DFT results

Q: What does GGA-PBEsol give for Ta transport along the coincidence interface of Mo(110) with TiN(111), Ti-terminated (matched at 14:13 surface cells, rotated by 0.8°, TiN strained by 0.2% and -2.7%) (remark: the same calculation in r2SCAN missed its lab check; an idealized interface)?
A: The migration barrier of the Ta_Mo–V_Mo complex in the [-111] direction is 1.53 eV and the migration barrier of the Ta_Mo–V_Mo complex in the [1-12] direction is 1.53 eV.